Crystal, Functional, Remark, Result
Pnma BaCu2S2(001) on R-3m Ba2PCl(0001), r²SCAN+rVV10 with HSE06 band edges, -, valence offset (film less substrate) -0.72 eV; conduction offset (film less substrate) -0.50 eV
hexagonal BeO (10-10)/orthorhombic Sr2Ge (001) junction, r²SCAN+rVV10 with HSE06 band edges, -, valence offset (film less substrate) -5.26 eV; conduction offset (film less substrate) 3.55 eV
monoclinic V2Se9 (110)/cubic VFeSb (100) junction, r²SCAN+rVV10 with HSE06 band edges, -, valence offset (film less substrate) 0.17 eV; conduction offset (film less substrate) 0.26 eV
tetragonal NdOBr (001)/B3 AlSb (100) junction, r²SCAN+rVV10 with HSE06 band edges, 4f levels left out, valence offset (film less substrate) -2.63 eV; conduction offset (film less substrate) 1.31 eV
trigonal Si3N4 (10-10)/orthorhombic Pb2OClF (010) junction, r²SCAN+rVV10 with HSE06 band edges, -, valence offset (film less substrate) 0.11 eV; conduction offset (film less substrate) 2.92 eV
hexagonal Sc2O2S (0001)/orthorhombic Na2PtO2 (011) junction, r²SCAN+rVV10 with HSE06 band edges, -, valence offset (film less substrate) -0.81 eV; conduction offset (film less substrate) -0.75 eV
L-Mg2NF (001)/tetragonal SrHCl (001) junction, r²SCAN+rVV10 with HSE06 band edges, -, valence offset (film less substrate) 1.40 eV; conduction offset (film less substrate) 0.03 eV
tetragonal TlInTe2 (110)/orthorhombic CaH2 (001) junction, r²SCAN+rVV10 with HSE06 band edges, -, valence offset (film less substrate) 1.24 eV; conduction offset (film less substrate) -1.98 eV
cubic InP (110)/orthorhombic perovskite BaTiO3 (010) junction, r²SCAN+rVV10 with HSE06 band edges, -, valence offset (film less substrate) 3.05 eV; conduction offset (film less substrate) 0.92 eV
P-1 HfZrO4(101) [baddeleyite (-101)] on P21 Te2O5(001), r²SCAN+rVV10 with HSE06 band edges, -, valence offset (film less substrate) 0.04 eV; conduction offset (film less substrate) 2.08 eV
"cubic ZnS (110)/cubic SiGe (110) junction, fit 2", r²SCAN+rVV10 with dielectric-dependent hybrid r²SCAN band edges, this method missed its lab check, valence offset (film less substrate) -2.37 eV; conduction offset (film less substrate) 0.57 eV
tetragonal BaSe3 (001)/cubic SrTe (100) junction, r²SCAN+rVV10 with HSE06 band edges, -, valence offset (film less substrate) -1.16 eV; conduction offset (film less substrate) -1.50 eV
Fm-3m PbS(110) on P2/c ScTaO4(110), r²SCAN+rVV10 with HSE06 band edges, -, valence offset (film less substrate) 3.39 eV
cubic Li2Se (111)/rhombohedral YOF (0001) junction, r²SCAN+rVV10 with HSE06 band edges, -, valence offset (film less substrate) 2.85 eV; conduction offset (film less substrate) -0.13 eV
chalcopyrite CaGeN2 (001)/tetragonal BaCu2O2 (001) junction, r²SCAN+rVV10 with HSE06 band edges, -, valence offset (film less substrate) -0.57 eV; conduction offset (film less substrate) 0.85 eV
"tetragonal ZnSiAs2 (100)/cubic AlAs (100) junction, fit 2", hybrid DFT (HSE06), not checked against measurements, valence offset (film less substrate) 0.37 eV; conduction offset (film less substrate) 0.08 eV